Calculated properties

At the PBEsol level, AlFeCrW(110) surface (F-43m, no. 216) (t_film = 8.3 Å) shows a mean nearest-neighbour (NN) spacing of 2.459 Å, a film thickness (nucleus to nucleus) of 6.548 Å and a smallest interatomic separation of 2.401 Å. According to r²SCAN, AgPt₈Pd₂ (C2/m, no. 12) has an average bond length from Pt to its 12 closest atoms of 2.792 Å. At the HSE06 level, NiCoTi₄ (Cmmm, no. 65) shows a calculated bandgap of 0.00 eV. According to PBEsol, Co₂RhNb₂(100) surface (P4/mbm, no. 127) (t_film = 10.1 Å) has a mean density of states in a window of roughly ±0.2 eV centred on E_F of 0.995 states/eV per atom. According to PET-MAD-S 1.6 (machine-learned potential), SrCaMgAsSb (Cmc21) has a B_0 of 39 GPa. According to PBEsol, calcium replacing magnesium (Ca_Mg) in Mo₃MgS₄ (P-1, no. 2) (substitution level 1/4) has a ΔE_sub of -1.21 eV. According to r²SCAN, calcium replacing barium (Ca_Ba) in Mg₁₇Ba₂ (R-3m, no. 166) (substitution level 1/4) has a ΔE_sub of 0.50 eV. At the WC level, InAg₂Mg₈(010) surface (Imm2, no. 44) (t_film = 7.1 Å) shows a mean density of states in a window of roughly ±0.2 eV centred on E_F of 0.366 states/eV per atom. According to PBEsol, AgCu₃Pd₆Sr₂ (P-6m2, no. 187) has a ΔH_f of -0.33 eV per atom. According to LMBJ, CaSrSO (I4₁md, no. 109) has an average electron effective mass of 0.60 m_e. At the r2SCAN+rVV10 level, the (100) surface of MgCoGe (P4/nmm) (5.8 Å film) shows a surface energy per unit area of 1.68 J/m2. At the r2SCANh level, Au substituting for Pt (site 2 of 5) in Ti5Pt5Ge3Si2 (R3m) (6.67% Au) shows a calculated electronic gap between occupied and empty levels of 0.000 eV. At the HSE06 level, the (10-10) surface of ScAgGa (P-62m) (12.8 Å film) (remark: doubtful: it includes the strain energy of another functional's geometry) shows a surface energy per unit area of 1.40 J/m2. According to AM05, fluorine replacing oxygen (F_O) (next to 2 Ca and 3 In) in In₂CaO₄ (Cmcm, no. 63) (substitution level 1/16) (remark: doubtful: it includes the strain energy of another functional's geometry) has a ΔE_sub of -0.28 eV. According to r²SCAN, Au substituting for Rh in Zr5Rh2Pt (Fmmm) (1 in 8) has a cell parameter a of 9.269 Å, a lattice constant b of 9.961 Å, a unit-cell parameter c of 13.80 Å, an average distance from the impurity site to the 9 nearest atoms of 2.868 Å and a change in cell volume per atom of 0.777 %. At the r2SCAN+D3(BJ)-ATM level, a neutral missing copper atom (v_Cu) in CuKH₂ (C2/m, no. 12) (32 atoms/cell) (remark: doubtful) shows a calculated largest energy gap near the Fermi level of 1.575 eV. According to r2SCAN+D3(BJ), an isolated sheet of CuAsF₅ (C2/c, no. 15) (1-layer slab) (remark: not the ground state) has an EA of 6.88 eV. According to vdW-DF-cx, a neutral Pd vacancy (14-fold site) in CaPd4Ga2Al (R-3m) (32-atom cell) has a mean density of states in a window of roughly ±0.4 eV centred on E_F of 0.372 states/eV per atom. According to PBEsol, BiMg₄Li₄As₃ (P-43m, no. 215) (remark: doubtful) has a static dielectric constant κ of 13.9. At the r²SCAN level, a neutral missing zinc atom (v_Zn) (site 3 of 3) in Zn₃Au₄Sc (P4/mmm, no. 123) (32 atoms/cell) shows a mean density of states in a window of roughly ±0.4 eV centred on E_F of 0.358 states/eV per atom. According to HSE06, a neutral missing germanium atom (v_Ge) (site 3 of 3) in SnGe₃Si₁₀ (Cm, no. 8) (28-atom supercell, referenced to the pure elements) (remark: doubtful: it includes the strain energy of another functional's geometry) has a ΔE_f of 3.59 eV. According to r2SCAN+rVV10, NiK₂Cl₄(100) surface (I4/mmm, no. 139) (t_film = 11.8 Å) has an EA of 4.87 eV. According to r²SCAN, Au₃Ag₃O₄ (R-3m, no. 166) has a volumetric mass density of 9.799 g/cc, a mean nearest-neighbour (NN) spacing of 2.024 Å, a cell parameter a of 6.566 Å, a unit-cell parameter c of 13.32 Å, an average bond length from Ag to its 2 closest atoms of 2.027 Å and an average bond length from Au to its 2 closest atoms of 2.021 Å. At the LAK level, ordered YPt₂Ge₀.₅Si₁.₅ (P-4m2, no. 115) shows a mean density of states in a window of roughly ±0.4 eV centred on E_F of 0.435 states/eV per atom.